First-principles data

crystal & space group & system & method & result \\
\hline
Sc2Ni6B(111) & Fm-3m, no. 225 & film thickness 8.6 Å & DFT (PBEsol) & work function 4.49 eV \\
Mg4CuZn & I422 & (100) surface, 16.4 Å film & HSE12s & calculated energy band gap 0.00 eV \\